{"compound": "CsRb₂Sn₃Br₉", "space_group": "No. 164", "method": "rSCAN", "remark": "doubtful: it includes the strain energy of another functional's geometry", "enthalpy of mixing ΔH_mix from the Pm3̄m end members CsSnBr₃ and RbSnBr₃ [meV per atom]": -0.392}